DFT results

[r²SCAN+rVV10] CsLi2Cl3 [Pbcn]: bulk over shear modulus = 2.31, longitudinal sound speed = 3.46 km/s, transverse sound speed = 1.81 km/s, mean sound speed = 2.03 km/s, Debye temperature = 206 K, minimum lattice thermal conductivity = 0.46 W/(m K)
[r2SCAN] Sr2SnO4 [Pbam]: bulk over shear modulus = 2.02, longitudinal sound speed = 5.80 km/s, transverse sound speed = 3.16 km/s, mean sound speed = 3.53 km/s, Debye temperature = 428 K, minimum lattice thermal conductivity = 1.1 W/(m K)